Computed values

With r2SCAN+SOC, we obtain for Pb$_{3}$Si$_{2}$ [R$\bar{3}$m] (at the lattice parameters of Sn$_{3}$Si$_{2}$) a density of states N(E) averaged over approximately E$_{F}$ ± 0.2 eV of 0.122 states/eV per atom.
Calculations on α-Ti [P63/mmc] (-1.6% uniaxial strain along [1-100]) with vdW-DF3-opt2 yield a density of states N(E) averaged over approximately E$_{F}$ ± 0.2 eV of 1.149 states/eV per atom, a ⟨v$_{F}$⟩ of 2.667 10⁵ m/s, an elastic strain energy of 2.114 meV per atom and an axial stress under uniaxial loading (tensile positive) of -2.215 GPa.
Calculations on SrRhGa [P4/nmm] with r2SCAN+SOC yield a density of states N(E) averaged over approximately E$_{F}$ ± 0.2 eV of 0.233 states/eV per atom.
With vdW-DF-C09, we obtain for ZrAuCd$_{4}$ [P6/mmm] a density of states N(E) averaged over approximately E$_{F}$ ± 0.2 eV of 0.487 states/eV per atom.
Calculations on Hf$_{2}$InS [R3m] with r2SCAN+rVV10 yield a density of states N(E) averaged over approximately E$_{F}$ ± 0.2 eV of 0.529 states/eV per atom and a ⟨v$_{F}$⟩ of 3.415 10⁵ m/s.
With HISS, we obtain for Mg$_{2}$La$_{3}$Zn [Cmmm] a density of states N(E) averaged over approximately E$_{F}$ ± 0.2 eV of 0.877 states/eV per atom.
With LDA, we obtain for TiCu [Pmma] a density of states N(E) averaged over approximately E$_{F}$ ± 0.2 eV of 1.354 states/eV per atom, a ⟨v$_{F}$⟩ of 2.023 10⁵ m/s, a spin polarization around the Fermi energy of 3.42 % and a maximum spin magnetic moment on a single atom of 0.137 μ_B.
With r2SCAN+SOC, we obtain for La$_{2}$Si [Cmcm] a density of states N(E) averaged over approximately E$_{F}$ ± 0.2 eV of 0.831 states/eV per atom.
Calculations on Pt3GeSi2 [C222] (on the lattice of Pt3PdSi2) with HSE12s yield a density of states N(E) averaged over approximately E$_{F}$ ± 0.2 eV of 0.294 states/eV per atom.
Calculations on Cs$_{3}$AgTe [P6$_{3}$/m] (ε_[0001] = -1.5%, uniaxial) with r2SCAN+rVV10 (remark: doubtful) yield a density of states N(E) averaged over approximately E$_{F}$ ± 0.2 eV of 0.359 states/eV per atom.
Calculations on Ta$_{2}$VMoC$_{4}$ [R3m] with LDA yield a density of states N(E) averaged over approximately E$_{F}$ ± 0.2 eV of 0.420 states/eV per atom.
With r2SCAN, we obtain for NbNi$_{6}$Cd [P4/mmm] a density of states N(E) averaged over approximately E$_{F}$ ± 0.2 eV of 0.832 states/eV per atom.
Calculations on WTiCN [R3m] (at 7.5 GPa) with HSE06 yield a density of states N(E) averaged over approximately E$_{F}$ ± 0.2 eV of 0.243 states/eV per atom and a ⟨v$_{F}$⟩ of 8.182 10⁵ m/s.
Calculations on ZrNi$_{2}$Si$_{2}$ [I4/mmm] (ε_[001] = +1.5%, uniaxial) with BLYP yield a density of states N(E) averaged over approximately E$_{F}$ ± 0.2 eV of 0.626 states/eV per atom, an elastic strain energy of 1.479 meV per atom and an axial stress under uniaxial loading (tensile positive) of 2.295 GPa.
With r2SCAN, we obtain for Mo6RhCu [Pm-3] a density of states N(E) averaged over approximately E$_{F}$ ± 0.2 eV of 1.061 states/eV per atom.
Calculations on Ta4CoSi [I422] (+0.8% uniaxial strain along [110]) with SG4 yield a density of states N(E) averaged over approximately E$_{F}$ ± 0.2 eV of 0.902 states/eV per atom, an elastic strain energy of 0.971 meV per atom and an axial stress under uniaxial loading (tensile positive) of 2.446 GPa.
Calculations on Sn2CGe [P63mc] (-1.2% biaxial strain in the (10-10) plane) with r2SCAN+SOC yield a density of states N(E) averaged over approximately E$_{F}$ ± 0.2 eV of 0.151 states/eV per atom, an elastic strain energy of 3.144 meV per atom and an average in-plane stress (tensile positive) of -1.974 GPa.
With r2SCAN, we obtain for ordered Zr$_{0.5}$Ti$_{0.5}$NiGe$_{2}$ [P4mm] (at 5 GPa) a density of states N(E) averaged over approximately E$_{F}$ ± 0.2 eV of 0.646 states/eV per atom.
Calculations on Mg2Pt [I4/mcm] (on the lattice of Mg2Ni) with PBEsol yield a density of states N(E) averaged over approximately E$_{F}$ ± 0.2 eV of 0.246 states/eV per atom, an orientationally averaged unscreened plasma frequency of 4.618 eV, an in-plane Drude plasma frequency of 4.909 eV, a Drude plasma energy ħω_p along the c axis of 3.971 eV, a direction-averaged ρλ of 17.44 10⁻¹⁶ Ω m² and an ab-plane ρ × λ of 15.69 10⁻¹⁶ Ω m².
With r2SCAN+rVV10, we obtain for ReTe2 [P-6m2] a density of states N(E) averaged over approximately E$_{F}$ ± 0.2 eV of 0.702 states/eV per atom.
With WC, we obtain for MnCo$_{7}$ [Fm$\bar{3}$m] a density of states N(E) averaged over approximately E$_{F}$ ± 0.2 eV of 1.426 states/eV per atom, a spin polarization around the Fermi energy of -32.14 % and a maximum spin magnetic moment on a single atom of 2.479 μ_B.
With v2-sregTM, we obtain for HfNbV$_{2}$C$_{4}$ [P2/m] a density of states N(E) averaged over approximately E$_{F}$ ± 0.2 eV of 0.457 states/eV per atom.
Calculations on TiNbRu [I4mm] with HSE06 yield a density of states N(E) averaged over approximately E$_{F}$ ± 0.2 eV of 0.291 states/eV per atom, a ⟨v$_{F}$⟩ of 7.221 10⁵ m/s, a G$_{H}$ of 116.3 GPa, a Young's modulus E in the Hill approximation of 295.9 GPa, an elastic modulus C$_{11}$ of 411.7 GPa and an elastic modulus C$_{12}$ of 104.3 GPa.
With OFR2, we obtain for IrPt$_{3}$ [Pmmm] a density of states N(E) averaged over approximately E$_{F}$ ± 0.2 eV of 1.577 states/eV per atom and a ⟨v$_{F}$⟩ of 3.159 10⁵ m/s.